DFT results

Q: What does r²SCAN give for the (0001) face of hexagonal NiIr3 [P6_3/mmc, #194]?
A: The surface formation energy is 2.26 J/m².